DFT results

Hf2RhAl3 (space group R-3m, No. 166), Au substitutional on Rh (Au_Rh), sublattice concentration 1/4 / DFT-HSE06 / D(E) averaged from about 0.4 eV below to about 0.4 eV above EF: 0.502 states/eV per atom